{"compound": "an antiparallel bilayer of H-WTe2 on HfS2 in AbC CbC stacking", "system": "sites lettered from the bottom, anions in capitals, strained to a common lattice", "method": "rev-vdW-DF2", "remark": "not checked against measurements; rough, as the gap is nearly or fully closed; sensitive to the choice of valence shells", "energy relative to AbC AcA stacking [meV per unit cell]": 85.13, "interlayer distance between facing atomic planes [Å]": 3.753}